rhombohedral Rh3Ga2Al2 [R-3m], substitutional Sn impurity at the Al site (Sn_Al), substituted fraction x = 1/8 by r2SCAN+SOC (remark: doubtful: it includes the strain energy of another functional's geometry) → substitution energy 1.40 eV
VW2CN2 [P-6m2], Mo substituting for W, 1 in 8 by DFT (r2SCAN) → substitution energy -0.17 eV
Sn6Ge3Si5 [Cm], Al substituting for Sn (site 3 of 6), 1 in 18 by DFT (PBEsol) → substitution energy -0.01 eV
monoclinic ordered In0.875Ga0.125Te [C2], substitutional Cd impurity at the In site (Cd_In) (site 5 of 5), substituted fraction x = 1/14 by SOGGA → substitution energy -0.05 eV